Computed values

r²SCAN with semicore states run on a-InGaZnO4 (cooling rate 3 K/ps), O atom (bonded to 1 Ga and 2 Zn at 1.86 to 1.98 Å), sample 7, generated by quenching, no defect introduced (remark: such values missed their lab check; a learned potential made the glass) finished: quadrupole coupling C_Q of ¹⁷O = 4.50 MHz